wurtzite zinc oxide, complex formed by Ag at the Zn position and Al at the Zn position, charge state +1, C1 symmetry by DFT (r2SCAN) -> ⟨d(Al–O)⟩ over 4 O neighbors of the defect Al 1.784 Å, total spin magnetic moment 1 μB